DFT results

* AlN, complex of a substitutional titanium impurity at the aluminum site and a substitutional yttrium impurity at the aluminum site, charge -1, spin 1, about Cs symmetry, nucleus: Al with 4 N at 1.89 to 1.92 Å, 2.85 Å from the atom with the most spin: PBEsol on HSE06 geometries quadrupole coupling constant CQ(²⁷Al) -1.75 MHz, spin density integrated over the atom's Voronoi cell 0.041 electrons
* α-Al2O3 (R-3c), Hf on Al's site next to Si on Al's site, charge +1, spin 1/2, about C3 symmetry, nucleus: Al with 6 O at 1.83 to 2.05 Å, 3.37 Å from the atom with the most spin, mean of 3 alike: DD-PBE0 on HSE06 geometries (remark: this charge is never the stable one) quadrupole coupling constant CQ(²⁷Al) 3.92 MHz, spin density integrated over the atom's Voronoi cell 0.002 electrons